DFT results

Compound	Space group	Method	Result
RbNbCl3	P-6m2, #187	HSE06	calculated minimum vertical gap between the valence and conduction bands 2.05 eV
RbAlF4	I4/mcm	r2SCAN+rVV10	shear modulus G 28 GPa; elastic modulus 72 GPa